[ωB97M-V/SMD//B3LYP-D4 with no outer waters] [MoO2(C2O4)(OH)(H2O)]- (solvent: water), distorted octahedral, singlet, ligand bound by 2 carboxyl O; ligand, in any protonation state: oxalate: minimum Wiberg bond order between Mo and a carboxyl O of the ligand = 0.33, largest Wiberg bond index between Mo and a carboxyl O of the ligand = 0.45, lowest Mo–oxo Wiberg bond index = 1.72, highest Mo–oxo Wiberg bond order = 1.75, WBI(Mo–OH) = 0.79, Wiberg bond index between molybdenum and the aqua ligand = 0.15